Q: What does r2SCAN meta-GGA give for Zr migration by the interstitial mechanism in θ-Al2O3 (space group C2/m) (path: the lowest for long-range travel along one line, charge +2) (remark: a rival form or path lies close; a doubtful electronic state; not checked against measurements)?
A: The activation energy for migration under hydrostatic strain, volume change -1.5% is 1.707 eV, the activation energy for migration under hydrostatic strain, volume change +1.5% is 1.780 eV, the migration barrier E_m (ε_biaxial = -2%, (001) plane) is 1.276 eV, the migration barrier E_m (ε_biaxial = +2%, (001) plane) is 2.077 eV, the migration energy at -1% strain under uniaxial stress along [100] is 1.711 eV and the migration energy at +1% strain under uniaxial stress along [100] is 1.767 eV.

Q: What does r2SCAN meta-GGA give for migration of the beryllium interstitial in GaP (path: the lowest for long-range travel, charge +2) (remark: not checked against measurements)?
A: The activation energy for migration under hydrostatic strain, volume change -1.5% is 0.964 eV, the activation energy for migration under hydrostatic strain, volume change +1.5% is 0.980 eV, the E_m at -2% biaxial (001) in-plane strain, most favourable orientation is 0.938 eV, the minimum hopping barrier among orientations at ε = -1% under uniaxial stress σ ∥ [110] is 0.951 eV and the minimum hopping barrier among orientations at ε = +1% under uniaxial stress σ ∥ [110] is 0.953 eV.